compound; space group; system; theory; energy in PBEsol above the mixture of its competing phases [meV per atom]
Li7Hf14N18; C2/m, #12; compare: mixture; PBEsol against the same mixture relaxed again; 12
tantalum monosulfide (TaS); P-6m2, #187; compare: mixture; PBEsol against the same mixture relaxed again; 136
zirconium sesquioxide (Zr2O3); P-4m2, #115; compare: mixture; PBEsol against the same mixture relaxed again; -3
Nb10ZnAl4; P42/mnm, #136; compare: mixture; PBEsol against the same mixture relaxed again; -17
Pd15CuBeBi7; P1, #1; compare: mixture; PBEsol against the same mixture relaxed again; 65
Ba2La2Cu5Au; P-3m1, #164; compare: mixture; PBEsol against the same mixture relaxed again; 28
FeSi-type osmium monosilicide; -; compare: mixture; PBEsol against the same mixture relaxed again; 9
Hf3Hg2N2; R-3m; compare: mixture; PBEsol against the same mixture relaxed again; 33
BaTi4O3N3; I4/mmm, #139; compare: mixture; PBEsol against the same mixture relaxed again; 67
Cs2Ba25Ti2O28; P4mm, #99; compare: mixture; PBEsol against the same mixture relaxed again; 27
ordered KHf0.75Ti2.25N4; Pm, #6; compare: mixture; PBEsol against the same mixture relaxed again; 35
LuPt2In; P63/mmc, #194; compare: mixture; PBEsol against the same mixture relaxed again; -14
Lu2Hf2N; P-3m1, #164; compare: mixture; PBEsol against the same mixture relaxed again; 97
TaW2Pd; P4/nmm, #129; compare: mixture; PBEsol against the same mixture relaxed again; 38
CaZrSb2; R-3m, #166; compare: mixture; PBEsol against the same mixture relaxed again; 32
CsZr14S12; Cmmm; compare: mixture; PBEsol against the same mixture relaxed again; 78
MnIrSi2; Fm-3m, #225; compare: mixture; PBEsol against the same mixture relaxed again; 18
Mo20FeSi42; P2, #3; compare: mixture; PBEsol against the same mixture relaxed again; 47
Ca3ZnO4; I-43m, #217; compare: mixture; PBEsol against the same mixture relaxed again; 67